First-principles data

| Crystal | Space group | Method | Remark | Result |
|---|---|---|---|---|
| hexagonal SrZnSb | P63/mmc, #194 | PET-OMAD-S (machine-learned potential) | without LO-TO splitting | maximum zone-center phonon frequency (no LO-TO splitting) 204 cm^-1 |
| rhombohedral Ti2MnB6 | R-3m, #166 | r²SCAN | - | frequency of the lowest Γ-point optical mode (negative values denote imaginary frequencies) 212.7 cm^-1 |